First-principles data

crystal; space group; system; method; remark; result
amorphous In-Ga oxide (In:Ga = 1:2); -; "O atom (neighbours Ga at 1.82 Å (which has 4 O), Ga at 1.96 Å (3 O), In at 2.10 Å (5 O); 2.35 Å from the defect) at an O vacancy (charge 0; the missing O was bonded to 1 In and 2 Ga; nearest metals Ga at 1.5 Å, In at 1.9 Å, Ga at 2.4 Å, In at 3.2 Å and Ga at 3.6 Å)"; DFT (r2SCAN); "such values missed their lab check; a learned potential made the glass"; "quadrupole coupling C_Q of ¹⁷O 4.80 MHz; field-gradient asymmetry η 0.28"
polar orthorhombic hafnia; Pca21, No. 29; scandium at the hafnium position, charge 0, spin 1/2, about C1 symmetry, nucleus: O with 1 Sc at 2.16 Å and 2 Hf at 2.24 to 2.25 Å, with the most spin; hybrid DFT (HSE06); "a lower, rearranged state exists; the electron may be partly the host's own"; net p spin on the atom (in its PAW sphere) 0.662 electrons
rearranged form of amorphous Al2O3 with F; -; one impact of a neutral 35 eV Ar atom, incident along the normal, aimed at a point 0.1 Å from the highest Al atom, on a line that passes 0.84 Å from F 1.3 Å above the top and 0.10 Å from Al at the top, slab at 0 K; DFT (r2SCAN); "not checked against measurements; one trajectory, not a mean; a learned potential made the glass"; lasting energy change (of the relaxed slab and whatever left it, at rest, over the untouched slab and the free projectile) 1.39 eV
Na2Si2O5 glass; -; reaction Si-O + HF → Si-F + H-O of one molecule with one Si-O bond, at a typical Si–O–Si linkage of 130°, breaking bond 1.64 Å, target Si bonded to 4 O, leaving O to 2 Si; rev-vdW-DF2 on r2SCAN+rVV10 geometries; "the same calculation in r2SCAN+rVV10 missed its lab check on reaction energies; a learned potential made the glass; other bonds change too; the search is unsure in glasses with a metal"; reaction energy (from the free gas and the empty glass, negative if favourable) 0.21 eV
a-SiO2 terminated by OH at an areal density of 4.1 nm⁻²; -; band of the antisymmetric deformation of SiH3 bonded to O (2 modes per cell) at the reacting site after the step O-H* + SiH3(NiPr2) → O-SiH3* + HNiPr2, 1.5 nm² surface cell; rev-vdW-DF2; "not checked against measurements; one small patch, and a learned potential made the glass; the product may have lower forms"; infrared intensity (per cell, field normal to the surface) 61 km/mol
stepwise complex formation equilibrium [RhCl3(H2O)3] + Cl⁻ ⇌ [RhCl4(H2O)2]⁻ + H2O in aqueous medium; -; -; ωB97M-V/C-PCM//B3LYP-D4 with no outer waters; the same calculation in ωB97M-V/SMD missed its lab check; log10 of the binding constant at 25 °C 6.9
clean Ir(111); -; gain peak (mostly the scissor of CH2 bonded to two Ir) in the infrared difference spectrum (after less before, reacting groups only, field normal to the surface, 20 cm-1 line width) of the step Me* → CH2* + H* (earlier: Me is adsorbed alone), 1.0 nm² surface cell; r2SCAN+rVV10; "not checked against measurements; other bonds also changed, which the equation doesn't show; the product may have lower forms"; infrared intensity gained (per cell, as that of one line of the same height) 2.8 km/mol
amorphous In-Ga-Zn oxide (In:Ga:Zn = 1:3:2); -; "O atom (bonded to 2 Ga and 2 Zn; 3.08 Å from the defect) at interstitial H (charge +1; as a hydroxyl; nearest metals Ga at 2.3 Å, Zn at 2.4 Å, Zn at 2.5 Å, Zn at 2.7 Å and Ga at 2.9 Å)"; HSE06 on r2SCAN geometries; "such values missed their lab check; a learned potential made the glass; includes a lasting rearrangement of the glass"; quadrupole coupling C_Q of ¹⁷O -3.12 MHz